Simulation summary

compound & theory & internal Si-C bond length of the adsorbate [Å] & length of the longest C-C bond within the adsorbed species [Å] \\
\hline
cyclo[CH(SiH2)CHCHCHCH] adsorbed on Si-terminated HfSi(210) (axes b < c < a) & rev-vdW-DF2 & 1.95 & 1.54 \\